BN (space group P-6m2), at 300 kelvin; r2SCAN+rVV10; lattice thermal conductivity within one 100 nm grain (a): 160 W/(m K); lattice thermal conductivity within one 100 nm grain (b): 160 W/(m K); lattice thermal conductivity within one 100 nm grain (c): 3.7 W/(m K)
AgInTe2 (space group I-42d); r2SCAN+rVV10; rms displacement along one axis at 0 K (Ag): 0.055 Å; rms displacement along one axis at 0 K (In): 0.045 Å; rms displacement along one axis at 0 K (Te): 0.043 Å
InAg4Y3S8 (space group R-3m); r2SCAN+rVV10; mean phonon frequency: 152 cm-1; Debye temperature of the mean phonon frequency: 292 K; widest phonon gap: 0 cm-1; zero point energy: 28.3 meV/atom; isochoric specific heat at 298 K: 0.352 J/(g K)
ZnBa2Se2F2 (space group P-4m2); r²SCAN; isochoric specific heat at 298 K: 0.309 J/(g K)
BiMg2CaAs (space group P3m1); r2SCAN+rVV10; mean phonon frequency (Ca): 150 cm-1; mean phonon frequency (Mg): 226 cm-1; mean phonon frequency (Bi): 79 cm-1; mean phonon frequency (As): 135 cm-1
Ba5P4 (space group Cmce); r2SCAN + spin-orbit coupling (remark: The undoped crystal's own electrons and holes change the coefficient by 10 μV/K or more up to 10¹⁸ per cm³ at 900 K, and the second set's often at heavier doping and lower temperature too. Those values hang on the gap, and on giving electrons and holes the same relaxation time. r2SCAN usually makes a gap too narrow. HSE06 gives these bands a gap of 1.52 eV); undoped Seebeck coefficient with scattering by density of states (600 K): 873 μV/K; undoped Seebeck coefficient with scattering by density of states (900 K): 529 μV/K
Bi2SiO5 (space group Cmc2_1), O 1s level, reference: IrO2, in space group 136; r²SCAN; binding energy from the valence band top: 528.58 eV; binding energy shift: -1.42 eV; initial state part of the shift: -2.99 eV; screening part of the shift: 1.58 eV
ScFe2BiO6 (space group R3); r2SCAN+U and HSE06; static dielectric constant: 30.9
La3SiN4F (space group Pnma), at 300 K; r²SCAN; lattice thermal conductivity within one 100 nm grain (a): 2.2 W/(m K); lattice thermal conductivity within one 100 nm grain (b): 1.9 W/(m K); lattice thermal conductivity within one 100 nm grain (c): 1.7 W/(m K)
GaTi3C2 MAX phase; r²SCAN; compliances at 0 K (S11 + S12): 2.36 1/TPa; compliances at 0 K (S13): -0.55 1/TPa; compliances at 0 K (S33): 3.48 1/TPa
Y3AlO6 (space group R-3), electrons; r2SCAN + spin-orbit coupling; highest power factor over relaxation time (300 K): 25 ×10¹⁰ W/(m K² s); highest power factor over relaxation time (600 K): 38 ×10¹⁰ W/(m K² s); highest power factor over relaxation time (900 K): 44 ×10¹⁰ W/(m K² s)
Li2S2O7 (space group Pnma); r²SCAN; energy above hull: 0.0 meV/atom; cohesive energy: 4.40 eV/atom; density: 2.40 g/cm³
BeP2 (space group C2/c); r²SCAN; Frohlich coupling (hole): 0.030; Frohlich coupling (electron): 0.032
Hf3Te2 (space group I4/mmm), at 300 K; r2SCAN+rVV10; frequency below which heat is carried (50%): 49 cm-1; frequency below which heat is carried (90%): 118 cm-1
AlIn2As3 (space group I-4m2), p-type conduction; HSE06 + spin-orbit coupling; highest power factor over relaxation time (with a coefficient of at least 100 microvolt per K, 300 K): 6.1 ×10¹⁰ W/(m K² s); highest power factor over relaxation time (with a coefficient of at least 100 microvolt per K, 600 K): 23 ×10¹⁰ W/(m K² s)
olivine-type Ca2SiSe4; r2SCAN+rVV10; vibrational free energy (50 K): 33 meV/atom; vibrational free energy (100 K): 28 meV/atom; vibrational free energy (200 K): 7 meV/atom; vibrational free energy (298 K): -23 meV/atom; vibrational free energy (600 K): -161 meV/atom; vibrational free energy (1000 K): -402 meV/atom